First-principles data

| Crystal | Symmetry | Case | Method | Remark | Result |
|---|---|---|---|---|---|
| hafnium zirconium oxide HfZrO4 | No. 65 | K incorporated on the Zr sublattice, atoms exchanged with reservoirs of the pure elements | r²SCAN with HSE06 band edges | not checked against measurements | midgap formation energy 8.64 eV; equilibrium charge state for a mid-gap Fermi level -3 e |
| α-quartz GeO2 | No. 152 | Mn incorporated on the Ge sublattice, atoms exchanged with reservoirs of the pure elements | rev-vdW-DF2 with HSE06 band edges | not checked against measurements | midgap formation energy 0.73 eV; equilibrium charge state for a mid-gap Fermi level 1 e |
| YAG (Y3Al5O12) | Ia-3d | Co on Y's site, with the pure elements as reservoirs | rev-vdW-DF2 with HSE06 band edges | not checked against measurements | midgap formation energy 8.49 eV; equilibrium charge state for a mid-gap Fermi level -1 e |
| Te-I | - | substitutional Cl impurity, atoms exchanged with reservoirs of the pure elements | HSE06 | an unsure finite-size correction; not checked against measurements | midgap formation energy -0.01 eV |
| Ge4SeS3 | P-1 | interstitial Pd, an ordered alloy, with the pure elements as reservoirs | rev-vdW-DF2 with HSE06 band edges | a lower state may be missing; not checked against measurements | midgap formation energy 0.40 eV; equilibrium charge state for a mid-gap Fermi level 0.00 e |
| Zn4SeS3 | No. 215 | P incorporated on the S sublattice, ordered alloy, chemical potentials referenced to the elemental phases | rev-vdW-DF2 with HSE06 band edges | not checked against measurements | midgap formation energy 1.82 eV; equilibrium charge state for a mid-gap Fermi level -1 e |
| tetragonal perovskite TiPbO3 | - | Pd in an interstitial position, atoms exchanged with reservoirs of the pure elements | r²SCAN with HSE06 band edges | a lower state may be missing; not checked against measurements | midgap formation energy 2.46 eV; equilibrium charge state for a mid-gap Fermi level 2 e |
| galena (PbS) | No. 225 | Be incorporated on the Pb sublattice, atoms exchanged with reservoirs of the pure elements | r²SCAN+rVV10 with HSE06 band edges | not checked against measurements | midgap formation energy 0.14 eV; equilibrium charge state for a mid-gap Fermi level 0.00 e |
| cubic La2O3 | Ia-3 | W on La's site, on the 24d site with 6 O neighbours at a mean 2.45 Å, with the pure elements as reservoirs | r²SCAN with HSE06 band edges | not checked against measurements | midgap formation energy 3.26 eV; equilibrium charge state for a mid-gap Fermi level 3 e |
| normal spinel Al2MgO4 | - | Sn incorporated on the Al sublattice, atoms exchanged with reservoirs of the pure elements | r²SCAN with HSE06 band edges | not checked against measurements | midgap formation energy 4.99 eV; equilibrium charge state for a mid-gap Fermi level 1 e |
| Al7BN8 | Cm | As on N's site, an ordered alloy, on the 2a site with 1 B + 3 Al neighbours at a mean 1.83 Å, with the pure elements as reservoirs | rev-vdW-DF2 with HSE06 band edges | not converged with the cell's size; not checked against measurements | midgap formation energy 5.49 eV; equilibrium charge state for a mid-gap Fermi level 0.00 e |
| Si2CN4 | No. 41 | Cu in an interstitial position, atoms exchanged with reservoirs of the pure elements | rev-vdW-DF2 with HSE06 band edges | a lower state may be missing; not checked against measurements | midgap formation energy 2.11 eV; equilibrium charge state for a mid-gap Fermi level 1 e |
| rock-salt PbSe | - | Mg incorporated on the Pb sublattice, atoms exchanged with reservoirs of the pure elements | rev-vdW-DF2 with HSE06 band edges | not checked against measurements | midgap formation energy -1.20 eV; equilibrium charge state for a mid-gap Fermi level 0.00 e |
| GaAl3P4 | P-43m | Sr on Ga's site, an ordered alloy, with the pure elements as reservoirs | r²SCAN with HSE06 band edges | not converged with the cell's size; not checked against measurements | midgap formation energy 1.32 eV; equilibrium charge state for a mid-gap Fermi level -1 e |
| 1T-HfS2 | No. 164 | Pt incorporated on the Hf sublattice, atoms exchanged with reservoirs of the pure elements | r²SCAN+rVV10 with HSE06 band edges | not checked against measurements | midgap formation energy 4.93 eV; equilibrium charge state for a mid-gap Fermi level 0.00 e |
| MgZnSe2 | P-4m2 | Gd on Mg's site, an ordered alloy, with the pure elements as reservoirs | r²SCAN+rVV10 with HSE06 band edges | the guest's 4f shell is frozen; not checked against measurements | midgap formation energy -0.83 eV; equilibrium charge state for a mid-gap Fermi level 1 e |
| gallium aluminum antimonide GaAlSb2 | No. 115 | Er incorporated on the Ga sublattice, ordered alloy, chemical potentials referenced to the elemental phases | HSE06 | the guest's 4f shell is frozen; not checked against measurements | midgap formation energy -0.09 eV; equilibrium charge state for a mid-gap Fermi level 0.00 e; formation energy E_f of the defect with charge 0 for a Fermi level at the top of the valence band -0.09 eV |
| cubic SrTiO3 | Pm-3m | As on O's site, with the pure elements as reservoirs | HSE06 | not checked against measurements | midgap formation energy 4.68 eV; equilibrium charge state for a mid-gap Fermi level 5 e; formation energy E_f of the defect with charge +5 for a Fermi level at the top of the valence band -3.65 eV; formation energy E_f of the defect with charge +3 for a Fermi level at the top of the valence band 0.96 eV; formation energy E_f of the defect with charge +1 for a Fermi level at the top of the valence band 5.94 eV; formation energy E_f of the defect with charge -1 for a Fermi level at the top of the valence band 11.22 eV |
| lead zirconium oxide PbZrO3 | No. 55 | Co incorporated on the Zr sublattice, atoms exchanged with reservoirs of the pure elements | r²SCAN with HSE06 band edges | not checked against measurements | midgap formation energy 7.67 eV; equilibrium charge state for a mid-gap Fermi level -2 e |
| Al2SbAs | P-4m2 | interstitial Co, an ordered alloy, with the pure elements as reservoirs | r²SCAN+rVV10 with HSE06 band edges | a lower state may be missing; not checked against measurements | midgap formation energy 1.21 eV; equilibrium charge state for a mid-gap Fermi level 1 e |
| tetragonal TiBaO3 | No. 99 | Pb incorporated on the Ba sublattice, atoms exchanged with reservoirs of the pure elements | r²SCAN with HSE06 band edges | the perfect host is probably unstable at 0 K; not checked against measurements | midgap formation energy 4.34 eV; equilibrium charge state for a mid-gap Fermi level 0.00 e |
| Al4Sb3As | No. 215 | Cl incorporated on the Sb sublattice, ordered alloy, chemical potentials referenced to the elemental phases | r²SCAN+rVV10 with HSE06 band edges | not checked against measurements | midgap formation energy 0.41 eV; equilibrium charge state for a mid-gap Fermi level 0.00 e |
| InAl3P4 | P-43m | Bi on In's site, an ordered alloy, with the pure elements as reservoirs | rev-vdW-DF2 with HSE06 band edges | not checked against measurements | midgap formation energy 2.04 eV; equilibrium charge state for a mid-gap Fermi level 0.00 e |
| C-type Dy2O3 | - | Ni incorporated on the Dy sublattice, Wyckoff site 8a, coordination number 6 with O ligands, mean distance 2.28 Å, each chemical potential equal to the energy per atom of the pure element | r²SCAN with HSE06 band edges | the guest's 4f shell is frozen; not checked against measurements | midgap formation energy 7.81 eV; equilibrium charge state for a mid-gap Fermi level -1 e |